DFT results

* reduced-density amorphous InGaZnO<sub>4</sub> (ρ = 4.75 g cm⁻³), O atom (bonded to 1 In, 1 Ga and 1 Zn at 1.83 to 2.12 Å), defect-free, quenched sample 8: LAK on r2SCAN geometries (remark: such values missed their lab check; a learned potential made the glass) quadrupole coupling C_Q of ¹⁷O 4.68 MHz
* amorphous oxide of In and Ga in the atomic ratio 1:1, O atom (bonded to 3 In and 1 Ga; 3.72 Å from the defect) at interstitial H (charge +1; as a hydroxyl; nearest metals Ga at 2.4 Å, Ga at 2.5 Å, In at 2.5 Å, In at 2.6 Å and Ga at 3.1 Å): r²SCAN (remark: such values missed their lab check; a learned potential made the glass) quadrupole coupling C_Q of ¹⁷O -1.66 MHz, field-gradient asymmetry η 0.43
* amorphous indium gallium zinc oxide with an atomic ratio of In:Ga:Zn = 3:1:2, O atom (bonded to 2 Ga and 1 Zn; 2.56 Å from the defect) at an O vacancy (charge +2; the missing O was bonded to 1 In, 1 Ga and 2 Zn; nearest metals Ga at 1.9 Å, In at 2.4 Å, Zn at 2.4 Å, Zn at 2.9 Å and Zn at 3.0 Å): r²SCAN (remark: such values missed their lab check; a learned potential made the glass; includes a lasting rearrangement of the glass) quadrupole coupling C_Q of ¹⁷O 3.27 MHz, field-gradient asymmetry η 0.69
* amorphous oxide of In and Zn in the atomic ratio 1:1, O atom (bonded to 2 In and 2 Zn; 3.34 Å from the defect) at an O vacancy holding two H (charge +2; as one H on metal and a hydroxyl; the missing O was bonded to 3 In and 1 Zn; nearest metals Zn at 1.9 Å, In at 2.2 Å, In at 2.2 Å, In at 2.7 Å and Zn at 3.3 Å): LAK on r2SCAN geometries (remark: such values missed their lab check; a learned potential made the glass; the structure isn't a minimum in HSE06) quadrupole coupling C_Q of ¹⁷O -2.62 MHz
* amorphous oxide of In and Ga in the atomic ratio 2:1, O atom (bonded to 2 In and 1 Ga; 3.17 Å from the defect) at an O vacancy holding one H (charge +1; as H on metal; the missing O was bonded to 2 In and 1 Ga; nearest metals Ga at 1.9 Å, In at 2.0 Å, In at 2.1 Å, Ga at 3.4 Å and In at 3.6 Å): HSE06 on r2SCAN geometries (remark: such values missed their lab check; a learned potential made the glass) quadrupole coupling C_Q of ¹⁷O 4.20 MHz
* amorphous indium gallium zinc oxide with an atomic ratio of In:Ga:Zn = 1:2:1, O atom (bonded to 2 Ga and 1 Zn at 1.79 to 1.96 Å), defect-free, quenched sample 4: HSE06 on r2SCAN geometries (remark: such values missed their lab check; a learned potential made the glass) quadrupole coupling C_Q of ¹⁷O 4.86 MHz
* amorphous oxide of Ga and Zn in the atomic ratio 2:1, O atom (bonded to 2 Ga and 1 Zn; 3.06 Å from the defect) at interstitial H (charge -1; as a hydroxyl; nearest metals Zn at 2.6 Å, Zn at 2.6 Å, Zn at 2.6 Å, Zn at 2.7 Å and Zn at 2.7 Å): LAK on r2SCAN geometries (remark: such values missed their lab check; a learned potential made the glass; metals trap two of the electrons, and in HSE06 such forms are almost never as stable as charge +1; includes a lasting rearrangement of the glass; the sign means little, as η is near 1) quadrupole coupling C_Q of ¹⁷O 4.83 MHz
* amorphous indium gallium zinc oxide with an atomic ratio of In:Ga:Zn = 10:1:1, O atom (bonded to 4 In; 3.19 Å from the defect) at interstitial H (charge -1; as a hydroxyl; nearest metals In at 2.4 Å, In at 2.5 Å, In at 2.6 Å, In at 2.7 Å and In at 2.9 Å): LAK on r2SCAN geometries (remark: such values missed their lab check; a learned potential made the glass; the structure isn't a minimum in HSE06; it may ionize in a larger cell; metals trap two of the electrons, and in HSE06 such forms are almost never as stable as charge +1; includes a lasting rearrangement of the glass) quadrupole coupling C_Q of ¹⁷O 3.22 MHz
* amorphous In-Ga-Zn oxide (In:Ga:Zn = 1:3:2), O atom (bonded to 2 In and 1 Ga at 1.86 to 2.20 Å), defect-free, quenched sample 5: r2SCAN with semicore states (remark: such values missed their lab check; a learned potential made the glass) quadrupole coupling C_Q of ¹⁷O -4.05 MHz
* amorphous indium gallium zinc oxide with an atomic ratio of In:Ga:Zn = 3:2:1, O atom (bonded to 3 In and 1 Ga at 2.00 to 2.23 Å), defect-free, quenched sample 2: r²SCAN (remark: such values missed their lab check; a learned potential made the glass) quadrupole coupling C_Q of ¹⁷O -2.36 MHz, field-gradient asymmetry η 0.10
* amorphous indium gallium zinc oxide with an atomic ratio of In:Ga:Zn = 2:1:2, O atom (bonded to 1 In and 2 Ga; 3.77 Å from the defect) at interstitial H (charge -1; as H on metal; nearest metals Zn at 1.7 Å, Zn at 1.7 Å, In at 2.7 Å, In at 3.2 Å and Zn at 3.4 Å): LAK on r2SCAN geometries (remark: such values missed their lab check; a learned potential made the glass; usually not the lowest form at this charge) quadrupole coupling C_Q of ¹⁷O 3.44 MHz
* amorphous indium gallium zinc oxide with an atomic ratio of In:Ga:Zn = 4:2:3, O atom (bonded to 3 In and 1 Zn; 3.55 Å from the defect) at interstitial H (charge -1; as a hydroxyl; nearest metals In at 2.4 Å, In at 2.5 Å, Ga at 2.9 Å, Ga at 2.9 Å and In at 3.1 Å): r²SCAN (remark: such values missed their lab check; a learned potential made the glass; it may ionize in a larger cell; metals trap two of the electrons, and in HSE06 such forms are almost never as stable as charge +1; includes a lasting rearrangement of the glass) quadrupole coupling C_Q of ¹⁷O -2.60 MHz, field-gradient asymmetry η 0.24
* amorphous indium gallium zinc oxide with an atomic ratio of In:Ga:Zn = 1:1:2, O atom (bonded to 1 Ga and 2 Zn; 3.43 Å from the defect) at interstitial H (charge -1; as a hydroxyl; nearest metals Zn at 2.3 Å, Zn at 2.5 Å, Zn at 2.6 Å, In at 2.9 Å and Zn at 2.9 Å): HSE06 on r2SCAN geometries (remark: such values missed their lab check; a learned potential made the glass; it may ionize in a larger cell; metals trap two of the electrons, and in HSE06 such forms are almost never as stable as charge +1; includes a lasting rearrangement of the glass) quadrupole coupling C_Q of ¹⁷O 4.87 MHz
* amorphous indium gallium zinc oxide with an atomic ratio of In:Ga:Zn = 5:1:6, O atom (bonded to 3 In and 1 Ga at 1.90 to 2.41 Å), defect-free, quenched sample 3: r2SCAN with semicore states (remark: such values missed their lab check; a learned potential made the glass) quadrupole coupling C_Q of ¹⁷O 2.73 MHz